Within binary-encounter-Bethe (BEB) theory on Hartree-Fock orbitals with an ωB97M-V threshold, gaseous NbF3Cl2 (name: dichlorotrifluoroniobium) (remark: not checked against measurements; Hartree-Fock's electronic state may differ from DFT's) is found to have a 15 eV total electron ionisation (EI) cross-section of 0.490 Å², a 20 eV total electron ionisation (EI) cross-section of 2.41 Å², a 30 eV total electron ionisation (EI) cross-section of 6.19 Å², a 50 eV total electron ionisation (EI) cross-section of 9.83 Å², a 70 eV total electron ionisation (EI) cross-section of 11.1 Å² and a 100 eV total electron ionisation (EI) cross-section of 11.4 Å².

gaseous [AlF3]2 (name: aluminium trifluoride dimer) was studied in binary-encounter-Bethe (BEB) theory on Hartree-Fock orbitals with an ωB97M-V threshold (remark: not checked against measurements; its ionization threshold is unsure), where its 15 eV total electron ionisation (EI) cross-section equals 0.00494 Å², its 20 eV total electron ionisation (EI) cross-section equals 0.586 Å², its 30 eV total electron ionisation (EI) cross-section equals 3.34 Å², its 50 eV total electron ionisation (EI) cross-section equals 6.65 Å², its 70 eV total electron ionisation (EI) cross-section equals 8.19 Å² and its 100 eV total electron ionisation (EI) cross-section equals 9.00 Å².